{"formula": "CdZnS₂", "sg": "P3m1", "case": "(0001) in-plane biaxial strain of -0.5%", "xc": "mBJ", "electron band mass [mₑ]": 0.27}